crystal	symmetry	case	theory	remark	result
Ti$_{2}$HfC	Cmmm, orthorhombic	(100) facet, 9.2-Å-thick slab	PBEsol	-	density of states within about 0.2 eV of the Fermi energy 1.083 states/eV per atom
Cr$_{9}$WMo$_{3}$	R3m, rhombohedral	-	r2SCAN+rVV10	-	E$_{f}$ 0.30 eV/atom
ScOBr	-	neutral O vacancy in a sheet, 24-atom cell	HSE12	-	calculated HOMO-LUMO energy gap ΔE$_{HL}$ 2.488 eV
Li4Ba3Bi4	C2/m	neutral Li interstitial, 33-atom cell, from the pure elements	r2SCAN	-	E$_{form}$ 0.06 eV
ZrBaGeO$_{5}$	C2/c, monoclinic	$\mathrm{Al_{Ge}}$, 1/4 substitution	SCAN+rVV10	doubtful: it includes the strain energy of another functional's geometry	energy of substitution -1.34 eV
YWN3	Pmc21	(010) surface, 5.9 Å film	LDA	doubtful: it includes the strain energy of another functional's geometry	surface energy σ 1.10 J/m²
ordered Mg$_{0.4}$Zn$_{0.6}$S$_{0.4}$Te$_{0.6}$	R3m, rhombohedral	(11$\bar{2}$0) facet, 8.4-Å-thick slab	PBEsol+U	doubtful: it includes the strain energy of another functional's geometry	surface energy σ 0.31 J/m²
In$_{4}$NAs$_{3}$	P2$_{1}$, monoclinic	neutral $\mathrm{v_{As}}$ (site 1 of 3), 32-atom host supercell	HSE06	-	calculated maximum bandgap in the neighbourhood of the Fermi energy 0.205 eV; calculated HOMO-LUMO energy gap ΔE$_{HL}$ 0.000 eV
PdCa$_{2}$H$_{4}$	I4/mmm, tetragonal	$\mathrm{Rh_{Pd}}$, 1/5 substitution	PBEsol	doubtful: the moment doesn't fit the electron count, so bands are partly filled on this k-mesh	net spin magnetisation per cell 0.782 μ_B; largest on-site spin moment 0.312 μ_B
Zn$_{6}$NbZr	P4/mmm, tetragonal	$\mathrm{Mg_{Zn}}$ (next to 4 Nb and 8 Zn), 1/24 substitution	vdW-DF-cx	doubtful: it includes the strain energy of another functional's geometry	energy of substitution 0.51 eV
SnAlBaH	P3m1, trigonal	(11$\bar{2}$0) facet, 6.9-Å-thick slab	vdW-DF-cx	-	EA 3.82 eV
SrZr2Pt2	I4/mmm	neutral Zr interstitial, 25-atom cell, from the pure elements	PET-MAD-S 1.6 (machine-learned potential)	-	E$_{form}$ 2.16 eV
VMn$_{2}$Si	F$\bar{4}$3m, cubic	-	MACE-MPA-0 (machine-learned potential)	-	volume 11.4 Å³ per atom
WCr2	P63/mmc	(10-10) surface, 12.4 Å film	HSE06	-	calculated band gap 0.00 eV
Hf3Si	I-4	(110) surface, 7.6 Å film	HSE06	-	calculated band gap 0.00 eV
Sc$_{2}$Ge$_{2}$Te$_{5}$	R3m, rhombohedral	-	r2SCAN+SOC	-	density of states within about 0.4 eV of the Fermi energy 0.186 states/eV per atom
LuS$_{2}$	C2/m, monoclinic	-	PBEsol	-	hole effective mass m$_{h}$* harmonically averaged over directions 0.766 mₑ; G$_{VRH}$ 35.37 GPa; Young's modulus E in the Hill approximation 92.52 GPa; Poisson's ratio ν$_{H}$ in the Hill approximation 0.308; aggregate compressional wave velocity V$_{P}$ 4.484 km/s; S-wave velocity of the polycrystalline material 2.363 km/s
scheelite-type VYO$_{4}$	-	(101) facet, 13.7-Å-thick slab	r2SCAN	-	surface energy σ 1.10 J/m²
PtY$_{2}$Te	R$\bar{3}$m, rhombohedral	(11$\bar{2}$0) facet, 8.2-Å-thick slab	rMS-RPBEl	-	calculated band gap 0.00 eV
TlScGeCl$_{6}$	-	thin (11$\bar{2}$0)-oriented layer, ≈10-Å-thick layer with the outermost Cl substituted by I, indices in the ordered crystal's lattice basis	PBEsol	-	average distance from each atom to its closest neighbor 2.515 Å; vertical distance between the top and bottom atoms 10.24 Å; nearest-neighbour distance from a substitution site to the rest of the slab 2.763 Å
Sr2Ag6Sn	P-3m1	-	PET-MAD-S 1.6 (machine-learned potential)	-	E$_{f}$ -0.25 eV/atom
Al3B5N5P3	Cm	-	r2SCAN+D3(BJ)-ATM	-	hole effective mass m$_{h}$* harmonically averaged over directions 0.467 mₑ
IrBa$_{2}$O$_{4}$	I4/mmm, tetragonal	$\mathrm{Al_{Ir}}$, 1/5 substitution	LDA	-	density of states within about 0.4 eV of the Fermi energy 0.433 states/eV per atom
ordered MgSiP$_{1.5}$As$_{0.5}$	C2, monoclinic	$\mathrm{Bi_{As}}$, 1/8 substitution	HSE06	-	calculated maximum bandgap in the neighbourhood of the Fermi energy 1.770 eV; calculated HOMO-LUMO energy gap ΔE$_{HL}$ 1.770 eV